Simulation summary

When Cu2AgTaS2Te2 [P2] is calculated with PBE, the average distance from Cu to its 6 nearest neighbors is 2.629 Å and the average distance from Ag to its 6 nearest neighbors is 2.843 Å.